CoSe2 (C2/m) was studied in DFT-r2SCAN, where its density of states within about 0.2 eV of the Fermi level equals 0.305 states/eV per atom.
Within rev-vdW-DF2, vanadium platinum nitride (V₃PtN) (C2/m) is found to have a density of states within about 0.2 eV of the Fermi level of 0.848 states/eV per atom.
The (100) surface of SrPd2Si2 (I4/mmm) (6.4 Å film) was studied in DFT-r2SCAN, where its density of states within about 0.2 eV of the Fermi level equals 0.448 states/eV per atom.
Within DFT-r2SCAN, the (110) facet of hafnium telluride (Hf₅Te₄) (I4/m) (t_film = 7.5 Å) is found to have a density of states within about 0.2 eV of the Fermi level of 0.300 states/eV per atom.